At the PBE level, A7 Sb (uniaxially strained by +1.5% along [0001]) shows a mean lateral strain ε_lat of -0.259 %.
According to LDA, CoH3Pb [Cmcm, #63] has a volume per atom of 10.4 Å^3/atom.
At the PBE level, HfOS3Sn [Cm, #8] (uniaxially strained by +1.2% along [010]) shows a directionally averaged hole effective mass (harmonic mean) of 1.053 m0, an E(ε) − E(0) of 1.077 meV per atom and a σ_uniaxial (tensile > 0) of 1.393 GPa.
According to PBE+D3(BJ), Mo2ReS8Ti [Pmm2, #25] ((010) in-plane biaxial strain of -1%) has an a of 3.154 Å, a length of lattice vector b of 11.68 Å, a c of 5.468 Å, a calculated density of 5.624 g/cc, a mean distance to the closest neighbouring atom of 2.385 Å and a shortest Re–X distance (X in the first shell) of 2.382 Å.
At the PET-OMat-S (machine-learned potential) level, In2Ni3Sn2 [C2/m, #12] (remark: doubtful: it relaxed to a cell whose proportions differ from the given one's by over 8%) shows a volume per atom of 18.5 Å^3/atom.
According to PBEsol, Ba3Nb2O12SrZr2 [I4mm, #107] (uniaxially strained by +1% along [001]) has a DOS near E_F (about ±0.4 eV) of 0.200 states/eV per atom, an E(ε) − E(0) of 1.274 meV per atom and a σ_uniaxial (tensile > 0) of 2.848 GPa.
According to PBEsol, AlCsO2 [Fd-3m, #227] has an E_f of -2.61 eV/atom.
At the PBE level, GeIn2O7Si [Cm, #8] ((001) in-plane biaxial strain of +1.5%) shows an electron effective mass m* of 0.28 m0.
At the LDA level, MoO6Ta3 [R3, #146] shows a DOS near E_F (about ±0.2 eV) of 0.565 states/eV per atom.
At the PBEsol level, rutile GeO2 [P4_2/mnm, #136] (+1.5% [001] uniaxial strain, lateral dimensions fixed) shows a theoretical E_g (direct) of 1.292 eV. When unstrained GeO2 (rutile, P42/mnm) is measured, the band gap is 4.68 eV.
According to PET-OMat-S (machine-learned potential), ordered GaTe0.5S0.5 [R-3m, #166] ((10-10) in-plane biaxial strain of -1%) has a volume per atom of 22.4 Å^3/atom.
At the PBE level, MoTa [Cmmm, #65] ((100) in-plane biaxial strain of +2.25%, no out-of-plane cell relaxation) shows a mean distance to the closest neighbouring atom of 2.806 Å, a shortest Mo–X distance (X in the first shell) of 2.806 Å and a first-shell Mo bond distance (max.) of 2.881 Å.
According to PBEsol, CNb2Sb MAX phase [P6_3/mmc, #194] has a DOS near E_F (about ±0.2 eV) of 0.559 states/eV per atom, a G_H of 81.21 GPa, a VRH-averaged elastic modulus E of 213.2 GPa, a second-order elastic constant C11 of 267.4 GPa, a second-order elastic constant C12 of 132.3 GPa and a second-order elastic constant C13 of 157.1 GPa.
At the LDA level, ordered Mg0.5Zn0.5Se [R3m, #160] ((0001) in-plane biaxial strain of +1.5%) shows a (0001) out-of-plane strain of -1.123 %.
At the mBJ level, hexagonal SeZn (uniaxially strained by +1.6% along [0001]) shows a theoretical E_g (direct) of 2.613 eV. As measured, unstrained SeZn (wurtzite, P63mc) has a band gap of 2.8 eV (300 K, direct).
According to WC, perovskite LaO3Ti [Pnma, #62] ((001) in-plane biaxial strain of +0.75%) (remark: doubtful: the average over energy may be far from the value at the Fermi level itself, and can even change the other way) has a DOS near E_F (about ±0.4 eV) of 0.430 states/eV per atom.
At the vdW-DF-cx level, HfNbO6Pb2 [P4/mmm, #123] shows a DOS near E_F (about ±0.2 eV) of 0.365 states/eV per atom.
According to SCAN, MgSb2Si [R-3m, #166] has a DOS near E_F (about ±0.2 eV) of 0.478 states/eV per atom.
At the PBE level, TaNbO4 [P21/c] (remark: doubtful: it includes the strain energy of another functional's geometry) shows an E_f of -2.68 eV/atom.
At the PET-MAD-S 1.6 (machine-learned potential) level, Ba2PbGeF12 [C2/m] (-1.5% uniaxial strain along [010]) shows a volume per atom of 14.8 Å^3/atom.
According to PBE, Au4CeSi2 [Cmmm, #65] ((100) in-plane biaxial strain of -1.5%) has a magnetization M of 0.10 μB per atom.
At the B3LYP level, Al3As2Sb [Imm2, #44] (+2.25% shear deformation between [100] and [001]) shows a theoretical E_g (direct) of 2.523 eV.
At the PBE0@PBE level, ClCsIRb [P4mm, #99] ((001) in-plane biaxial strain of -1.2%) shows a theoretical VBM–CBM gap of 5.93 eV.
At the PBEsol level, Pt3Sn2Zn3 [R3m, #160] shows a volume per atom of 18.7 Å^3/atom.